Computed values

## indium metal in I4/mmm, body-centred tetragonal structure, in shear on (011) along [100], other stresses relaxed
r²SCAN results
remark: in r2SCAN the structure is unstable, or nearly so, even before it's strained
shortest In-In distance (among the unstrained crystal's neighbours, at the highest stress): 3.19 Å
longest In-In distance (among the unstrained crystal's neighbours, at the highest stress): 3.57 Å